With DFT (PBEsol), we obtain for Li2Zn2AsP (Cm) (+2.4% uniaxial strain along [100]) (remark: without LO-TO splitting) a maximum zone-center phonon frequency (no LO-TO splitting) of 340 1/cm. With HSE06 hybrid DFT, we obtain for HgZn₄SeTe₄ (Cm) a volume of 28.9 Å^3/atom. Calculations on SnTe2 (P21/c) with rVV10 yield a calculated band gap Eg of 0.00 eV. With MACE-MPA-0 (machine-learned potential), we obtain for Zr₃O₂S (P6₃/mmc) a C44 of 71.09 GPa, a ν (Hill average) of 0.365, a polycrystalline longitudinal sound velocity of 6.674 km/s, a S-wave velocity of the polycrystalline material of 3.076 km/s and a ΘD (elastic) of 421.2 K.